Calculated properties

[r2SCAN] Hf2GeC in P63/mmc, (20-21) surface: specific surface energy = 1.98 J/m²
[r2SCAN+rVV10] CaTi2SnO6 in Amm2, (001) surface (remark: may be polar): specific surface energy = 1.22 J/m²
[r2SCAN] As1 Se1 Zr1 in P4/nmm, (001)-oriented surface: specific surface energy = 0.31 J/m²
[r2SCAN] NbMoC in Fdd2, (120) surface: specific surface energy = 2.79 J/m²
[r2SCAN+rVV10] B2 C2 Ca1 in I4/mcm, (103)-oriented surface: specific surface energy = 1.69 J/m²
[r2SCAN+rVV10] Al1 Li1 Se4 Sn1 in I-4, (121)-oriented surface: specific surface energy = 0.65 J/m²
[r2SCAN] Ge1 S3 Sc4 in I4/mmm, (100)-oriented surface: specific surface energy = 0.68 J/m²
[r2SCAN] Ag1 Cu4 Nd1 in F-43m, (111)-oriented surface: specific surface energy = 1.36 J/m²
[r2SCAN+rVV10] Zn2Sn2Sb3As in C2, (001) surface (remark: may be polar): specific surface energy = 0.71 J/m²
[r2SCAN] Gd2Cu2As3O in P21/m, (10-2) surface: specific surface energy = 1.00 J/m²
[r2SCAN] Ba1 O3 Zn2 in Pna21, (010)-oriented surface: specific surface energy = 0.85 J/m²
[r2SCAN+rVV10] Br4 Li2 Mg1 in Cmmm, (010)-oriented surface: specific surface energy = 0.27 J/m²
[r2SCAN] Sn1 Ti3 in Pm-3n, (221)-oriented surface: specific surface energy = 1.84 J/m²
[r2SCAN] C1 N4 O2 Rb1 in P-1, (100)-oriented surface: specific surface energy = 0.18 J/m²
[r2SCAN+U] Ag2 Mn1 O4 Zn1 in P2/m, (010)-oriented surface (remark: may be polar): specific surface energy = 1.10 J/m²
[r2SCAN] alpha′-FeCo, (210)-oriented surface: specific surface energy = 2.94 J/m²
[r2SCAN] Cu1 Pt7 in Fm-3m, (331)-oriented surface: specific surface energy = 1.99 J/m²
[r2SCAN+rVV10] Ta5W4 in I4/mmm, (211) surface: specific surface energy = 3.67 J/m²
[r2SCAN] Mg3HgTe4 in P-43m, (100) surface: specific surface energy = 0.35 J/m²
[r2SCAN] Cr1 O5 Pb2 in C2/m, (001)-oriented surface, nonmagnetic calculation: specific surface energy = 0.33 J/m²
[r2SCAN+rVV10] TaW8 in I4/mmm, (101) surface: specific surface energy = 4.41 J/m²
[r2SCAN+rVV10] SbCl5 in P63/mmc, (10-13) surface: specific surface energy = 0.10 J/m²
[r2SCAN] Al16 Ru7 Zr6 in Fm-3m, (211)-oriented surface: specific surface energy = 2.06 J/m²
[r2SCAN+rVV10] chalcopyrite CdSnP2 in I-42d, (111) surface (remark: may be polar): specific surface energy = 0.93 J/m²